6-layer WSe₂ film with stacking AbA BcB CaC BcB AbA BcB, lettered from the bottom, sites labeled bottom to top, uppercase for anions and lowercase for cations | r²SCAN+rVV10 (remark: not checked against measurements) | proportion of the conduction-band-edge state localised in layer 5 from the bottom: 30 % | proportion of the conduction-band-edge state localised in layer 6 from the bottom: 10 %
a 6-layer stack of WS2 in AbA BcB CaC AbA CaC BcB stacking, sites lettered from the bottom, anions in capitals | rev-vdW-DF2 with spin-orbit coupling (remark: not checked against measurements) | proportion of the conduction-band-edge state localised in layer 5 from the bottom: 5 % | proportion of the conduction-band-edge state localised in layer 6 from the bottom: 3 %